DFT results

## Sc3O in P-3m1, no. 164
SCAN results
ρ: 3.39 g/cm3
Fermi-level density of states: 0.50 per eV per atom

## Sr3SbBr3 in Pmma, no. 51
DFT-r2SCAN results
ρ: 3.85 g/cm3
formation energy ΔE_cp relative to the most competing phases: 24 meV per atom
cohesive energy: 3.71 eV per atom

## scandium(III) selenide in Fddd, no. 70
r2SCAN+rVV10 results
ρ: 4.55 g/cm3
formation energy ΔE_cp relative to the most competing phases: -99 meV per atom
cohesive energy: 5.27 eV per atom
expt.: density = 4.55 g/cm³ (Sc2S3 type, orthorhombic, 298 K), cohesive energy = 4.91 eV per atom (heats of formation)

## NaBaZrSbO6 in R-3, no. 148
DFT-r2SCAN results
ρ: 5.82 g/cm3
formation energy ΔE_cp relative to the most competing phases: 5 meV per atom
cohesive energy: 5.53 eV per atom

## Pb3CdRu4O14 in C2, no. 5
DFT-r2SCAN results
ρ: 8.19 g/cm3
formation energy ΔE_cp relative to the most competing phases: 21 meV per atom
cohesive energy: 4.59 eV per atom
Fermi-level density of states: 0.18 per eV per atom

## SrAu2SnSe4 in I222
rev-vdW-DF2 results
ρ: 6.82 g/cm3
formation energy ΔE_cp relative to the most competing phases: 53 meV per atom

## PdPtIn2 in Fm-3m, no. 225
r2SCAN+rVV10 results
ρ: 12.74 g/cm3
formation energy ΔE_cp relative to the most competing phases: 37 meV per atom
cohesive energy: 4.52 eV per atom
Fermi-level density of states: 0.30 per eV per atom

## alpha-PbO2-type tin dioxide
r2SCAN+rVV10 results
ρ: 7.08 g/cm3
formation energy ΔE_cp relative to the most competing phases: 13 meV per atom
cohesive energy: 4.99 eV per atom
expt.: SnO2 (P42/mnm): density = 6.99 g/cm³, cohesive energy = 4.76 eV per atom (heats of formation)